First-principles data

We ran r2SCAN on a nanosheet of Te2 W1 and found that its E$_{vac}$ − E$_{CBM}$ is 3.75 eV. When a nanosheet of S1 Se1 W1 (+3.2% in-plane biaxial strain) is calculated with PBE (remark: doubtful), the E$_{vac}$ − E$_{CBM}$ is 3.88 eV. We ran r2SCAN+rVV10 on a nanosheet of Bi1 Ge1 Sb1 Te4 (+4.8% in-plane biaxial strain) (remark: doubtful) and found that its E$_{vac}$ − E$_{CBM}$ is 5.65 eV. When a sheet of PtTe2 is calculated with HSE06, the E$_{vac}$ − E$_{CBM}$ is 4.01 eV. We ran PBE on a nanosheet of Mo1 S1 Se1 (remark: doubtful) and found that its E$_{vac}$ − E$_{CBM}$ is 4.53 eV. We ran PBE on a nanosheet of ordered Hf$_{0.5}$Ti$_{0.5}$S$_2$ (+2% in-plane biaxial strain) and found that its E$_{vac}$ − E$_{CBM}$ is 5.65 eV. When a nanosheet of Bi2 Ge1 Te4 (ε = +2% along the shortest lattice translation, zero transverse strain) is calculated with PBE0@PBE (remark: doubtful), the E$_{vac}$ − E$_{CBM}$ is 4.03 eV. We ran PBE on a nanosheet of ordered MgI$_{1.25}$Br$_{0.75}$ and found that its E$_{vac}$ − E$_{CBM}$ is 2.78 eV. We ran PBE on a nanosheet of Mn1 Sb2 Se2 Te2 and found that its E$_{vac}$ − E$_{CBM}$ is 4.53 eV. We ran HSE06@PBE on a nanosheet of S2 W1 (uniaxially strained in-plane by +3.2%, normal to a shortest lattice vector, remaining dimensions unchanged) and found that its E$_{vac}$ − E$_{CBM}$ is 3.86 eV. We ran RPBE on a nanosheet of Bi1 Mn1 Sc1 Te4 (remark: doubtful) and found that its E$_{vac}$ − E$_{CBM}$ is 4.88 eV. When a nanosheet of Mo3 S4 Se2 (+1% in-plane biaxial strain) is calculated with r2SCAN (remark: doubtful), the E$_{vac}$ − E$_{CBM}$ is 4.72 eV. When a nanosheet of ordered MoS$_{1.5}$Se$_{0.5}$ is calculated with HSE06@PBE, the E$_{vac}$ − E$_{CBM}$ is 3.80 eV. We ran LDA on a sheet of HfZrSe4 (+1.5% uniaxial strain along a shortest lattice vector) and found that its E$_{vac}$ − E$_{CBM}$ is 5.37 eV. When a nanosheet of ordered WS$_{1.5}$Se$_{0.5}$ (uniaxial Δa/a$_0$ = +1%, with a the shortest lattice vector) is calculated with PBE (remark: doubtful), the E$_{vac}$ − E$_{CBM}$ is 3.66 eV. When a nanosheet of Pt1 S2 Se2 Zr1 (uniaxial Δa/a$_0$ = +3%, with a the shortest lattice vector) is calculated with WC (remark: doubtful), the E$_{vac}$ − E$_{CBM}$ is 5.30 eV.